Calculations on Sc3Ni4Zn2 in C2/m (on the lattice of Sc3Pd4Zn2) with HISS+SOC yield a calculated band gap of 0.00 eV.